{"formula": "beta-Si₃N₄", "case": "Al_Si, q = -1, point group Cs", "xc": "PBEsol at r²SCAN's lattice", "average Al–N bond length over 4 bonds to the defect Al [Å]": 1.829}